formula	case	functional	remark	number of free electrons per dopant
InAlP$_2$:S (space group P-4m2) with S substituting 6.25% of P, [S_P] = 1.4×10²¹ cm⁻³	ordered-alloy model without spin-orbit coupling, periodic arrangement of neutral dopant atoms, undoped bulk r2SCAN cell dimensions	TASK on r2SCAN geometries	not checked against measurements	1
ZnO (P63mc) with P on 2.78% of the Zn sites (1.2×10²¹ cm⁻³)	periodic array of neutral dopants, at the undoped r2SCAN lattice, site symmetry m, no spin-orbit coupling	LAK on r2SCAN geometries	not checked against measurements; another form is close in energy, and other methods may prefer it; one dopant per cell can't show mixed charge states	1